Calculated properties

Task: estimate the DFT-r2SCAN result for the hexagonal AlCuMg$_{2}$(0001) surface [P6$_{3}$/mmc] (12.6 Å film).
Answer: specific surface energy 0.82 J m-2

Q: What does DFT-HSE06 give for the (010) surface of Ta2NiGe [P21/m] (5.4 Å film) (remark: doubtful: it includes the strain energy of another functional's geometry)?
A: The specific surface energy is 2.50 J m-2.

Task: estimate the SevenNet-0 (machine-learned potential) result for the rhombohedral Ga$_{2}$ZnPdSc$_{4}$(11$\bar{2}$0) surface [R$\bar{3}$m] (7.0 Å film).
Answer: specific surface energy 1.05 J m-2

Task: estimate the SOGGA result for the tetragonal Fe$_{2}$YGeP(100) surface [I4mm] (7.7 Å film) (remark: doubtful: it includes the strain energy of another functional's geometry).
Answer: specific surface energy 2.40 J m-2